Calculated properties

TaPt2 in I4/mmm, (0 0 1) facet, slab thickness = 8.4 Å
functional: HSEsol
remark: doubtful: it includes the strain energy of another functional's geometry
specific surface energy: 2.9 J m⁻²

Ta2NbVO10 in Amm2, neutral O vacancy (Vac_O) (site 2 of 6), 28-atom cell, μi = μi(pure element)
functional: PBEsol
E_form: 4.5 eV

BiO2 in C2/c, (1 1 0) facet, slab thickness = 15.4 Å
functional: r2SCAN
mean nearest-neighbor separation: 2.104 Å
film thickness t from the outermost nuclear positions: 14.65 Å
smallest interatomic separation: 2.041 Å

Pb3Sn3S2Se4 in P-3m1, (10-10) facet, slab thickness = 3.6 Å
functional: PET-OMAD-S (machine-learned potential)
specific surface energy: 0.5 J m⁻²

Sr2Au3Ag in Cm
functional: r²SCAN-L
near-Fermi-level density of states (DOS, window half-width ≈ 0.2 eV): 0.302 states/eV per atom

AlSb in F-43m, Nb substituting for Al, 1 in 16
functional: LDA
substitution energy: 2.8 eV

ordered Sc0.5Al0.5N in P3m1, Sn incorporated on the Al sublattice (SnAl) (site 1 of 2), 1 in every 8 substituted
functional: HSE06
remark: doubtful
net spin magnetic moment per cell: 0.500 Bohr magnetons
largest atomic spin magnetic moment: 0.067 Bohr magnetons

ZrTi2SnSe8, sheet
functional: HSEsol
E_vac − E_VBM: 6.1 eV

HfZr2NbN4 in P2/m, O incorporated on the N sublattice (ON) (next to 2 Hf, 1 Nb and 3 Zr), 1 in every 16 substituted
functional: HSE06
near-Fermi-level density of states (DOS, window half-width ≈ 0.4 eV): 0.288 states/eV per atom

MgTe in P42/mnm, (1 0 0) facet, slab thickness = 15.5 Å
functional: HSEsol
E_vac − E_VBM: 6.7 eV

Ga2TeSe, neutral Te vacancy in a sheet, 32-atom cell
functional: LDA
electron affinity χ: 4.5 eV

Mo5B2P in Fmmm, Se incorporated on the P sublattice (SeP), 1 in every 4 substituted
functional: PBEsol
near-Fermi-level density of states (DOS, window half-width ≈ 0.4 eV): 0.651 states/eV per atom

Hf2PdAu3 in P4mm
functional: MACE-MPA-0 (machine-learned potential)
formation enthalpy: -0.7 eV atom⁻¹

Sc2HfSiO7 in Cm
functional: PBEsol
low-frequency dielectric constant: 12

Co2ZrSi2 in I4/mmm
functional: PBEsol
single-crystal elastic constant C33: 350.7 GPa
single-crystal elastic constant C44: 125.2 GPa
ν_VRH: 0.251
longitudinal wave speed cL in a polycrystal: 7.330 km/s
shear sound speed (polycrystalline): 4.227 km/s
ΘD (elastic): 592.0 K

Mg14MnGa in P-6m2, neutral Mn-on-Mg antisite (next to 12 Mg), 48-atom cell
functional: HSE12
net spin magnetic moment per cell: 18.06 Bohr magnetons
largest atomic spin magnetic moment: 4.709 Bohr magnetons

Ti8C4O3 in C2/m, neutral C vacancy (VC) (site 3 of 3), periodic cell with 30 atoms
functional: PBEsol+DMFT
largest local d moment surviving at long times in the paramagnet: 0.123 Bohr magnetons
max. d-shell μ_inst: 1.555 Bohr magnetons

SrCo2Ga5 in Immm, (1 0 0) facet, slab thickness = 5.9 Å
functional: PBEsol
work function: 3.9 eV

ordered Cs1.5Rb0.5NaAs in P3m1
functional: HSEsol
remark: doubtful
hole effective mass (harmonic mean over directions): 2.410 m_0

HfZrO in P3m1
functional: SevenNet-0 (machine-learned potential)
remark: without LO-TO splitting
highest optical phonon frequency at Γ: 304 cm⁻¹

Cr6AlP in Pm-3, Cl incorporated on the P sublattice (ClP), 1 in every 4 substituted
functional: r2SCAN
unit-cell parameter a: 4.502 Å
average bond length at the dopant site (12 nearest neighbors): 2.544 Å
ΔV_atom/V_atom: 0.632 %

MgCuIn4 in I4/mcm
functional: HSE06
near-Fermi-level density of states (DOS, window half-width ≈ 0.4 eV): 0.257 states/eV per atom

BaSe2S in P-421m, Ca substituting for Ba, 1 in 8
functional: GW (G₀W₀@HSE06)
calculated largest spacing between adjacent energy levels near the Fermi level: 2.603 eV
calculated highest occupied to lowest unoccupied eigenvalue gap: 2.603 eV

Ti5Sn3 in P63/mcm, Sc substituting for Ti (15-fold site), 1 in 20
functional: HSE03
near-Fermi-level density of states (DOS, window half-width ≈ 0.4 eV): 0.586 states/eV per atom

HfCo2Ga5 in I4/mmm
functional: r2SCAN
unit-cell parameter a: 3.928 Å
lattice parameter c: 14.73 Å
density: 9.421 g/cm^3
mean nearest-neighbor separation: 2.470 Å
smallest interatomic separation: 2.367 Å

HfZr2TaN4 in P-6m2, neutral Hf antisite on the Ta site (HfTa), 32-atom cell, μi = μi(pure element)
functional: HSE06
remark: doubtful: it includes the strain energy of another functional's geometry
E_form: -1.3 eV

SrPd2In in R-3m, (11-20) facet, slab thickness = 11.5 Å
functional: r2SCAN
mean nearest-neighbor separation: 2.787 Å
film thickness t from the outermost nuclear positions: 9.248 Å
smallest interatomic separation: 2.657 Å

KInW2O8 in P-3m1
functional: DD-r²SCANH
calculated largest spacing between adjacent energy levels near the Fermi level: 8.471 eV
calculated highest occupied to lowest unoccupied eigenvalue gap: 8.471 eV

CaFeO2 in P4/mmm
functional: EV93
near-Fermi-level density of states (DOS, window half-width ≈ 0.4 eV): 0.655 states/eV per atom
DOS spin polarization near EF: -99.75 %
largest atomic spin magnetic moment: 3.618 Bohr magnetons

TaRhP in P31m, neutral P vacancy (VP) (3-fold site), 27-atom cell, μi = μi(pure element)
functional: TM
remark: doubtful: it includes the strain energy of another functional's geometry
E_form: 4.1 eV

V4GaSiN2 in P-6m2, Mn substituting for V (site 1 of 2), 1 in 16
functional: SevenNet-l3i5 (machine-learned potential)
substitution energy: 1.0 eV

NaO2Cl in C2/c
functional: revM06
calculated largest spacing between adjacent energy levels near the Fermi level: 6.505 eV
calculated highest occupied to lowest unoccupied eigenvalue gap: 6.505 eV